DFT results

At the HSE06 level, SiO₂ [C2] shows a theoretical widest DOS gap near the Fermi level E_F of 7.570 eV and a theoretical E_LUMO − E_HOMO of 7.570 eV. Measurements on SiO2 (quartz, P3121) find a band gap of 9.0 eV (approximate).
At the HISS level, a neutral germanium-site vacancy (site 1 of 5) in ordered Ge₂.₅Si₂.₅C [P1] (simulation box of 48 atoms) shows a density of states within about 0.4 eV of the Fermi energy of 0.085 states/eV per atom.
At the r2SCAN level, a (100) slab of tantalum ruthenium arsenide (Ta₂Ru₅As) [Pbam] (t_film = 5.4 Å) shows a mean nearest-neighbour (NN) spacing of 2.532 Å, a separation of the film's two opposite outermost atomic planes of 4.227 Å and a separation of the closest pair of atoms of 2.456 Å.
According to LAK, LaRh2P2 [P3221] has a density of states within about 0.4 eV of the Fermi energy of 0.542 states/eV per atom.
According to HSE06, MgHg₃S₃Se (112̄0) [R3m] (t_film = 10.4 Å) has a theoretical direct band gap of 1.620 eV.
At the PBEsol level, intermetallic MgNi₂Cu₃ (0001) [R3̄m] (t_film = 6.3 Å) shows a surface energy σ of 1.3 J/m^2.
According to LDA, intermetallic BaZn₃Ga (100) [I4mm] (t_film = 9.0 Å) (remark: doubtful: it includes the strain energy of another functional's geometry) has a surface energy σ of 0.9 J/m^2.
According to PET-MAD-S 1.6 (machine-learned potential), indium titanium fluoride (InTiF₅) [Imm2] has a V/N of 19 Å^3/atom.
At the HSE06 level, a sodium atom occupying a calcium lattice site in intermetallic Ca₂PdAu [P4/mmm] (1 in every 16 substituted) shows a density of states within about 0.4 eV of the Fermi energy of 0.345 states/eV per atom.
According to HSE06, intermetallic TiRu₂Pt₂Al₃ (110) [P4mm] (t_film = 10.9 Å) has a vacuum work function of 4.7 eV.
According to GFN1-xTB (tight binding), ordered ZrSe₀.₂₅S₀.₇₅ [I4mm] has a density of states within about 0.4 eV of the Fermi energy of 3.360 states/eV per atom.
At the PBEsol level, a manganese atom occupying a cobalt lattice site in intermetallic CoPt₇ [Fm3̄m] (1 in every 4 substituted) shows a density of states within about 0.4 eV of the Fermi energy of 1.286 states/eV per atom, a spin polarization around the Fermi energy of -25.28 %, a cell spin magnetic moment of 16.53 Bohr magnetons and a max. atomic spin moment m_s of 3.974 Bohr magnetons.
At the r2SCAN level, a neutral Sr vacancy in SrPd2InSi [P4/nmm] (30-atom cell, from the pure elements) shows a formation energy of 3.4 eV.
According to r2SCAN, the (100) surface of K2CuO2 [I4/mmm] (7.7 Å film) has a vacuum work function of 2.7 eV.
At the PBEsol level, a (110) slab of cesium molybdenum oxide (CsMoO₃) [P2₁/m] (t_film = 8.0 Å) shows a VBM depth below vacuum of 3.3 eV.
At the r2SCAN level, a neutral bromine-site vacancy (next to 1 Cd and 2 V) in a sheet of vanadium cadmium bromide (V₂CdBr₆) (simulation box of 27 atoms) (remark: not the ground state; doubtful) shows a VBM depth below vacuum of 5.7 eV.